DFT results

| Crystal | Symmetry | Method | Remark | Result |
|---|---|---|---|---|
| KRbO | P4/nmm | SevenNet-l3i5 (machine-learned potential) | without LO-TO splitting | highest-frequency Γ mode without LO–TO splitting 333 cm^-1 |
| Sr3STe2 | P-3m1 | DFT (LDA) | - | volume per atom 31.5 A^3/atom |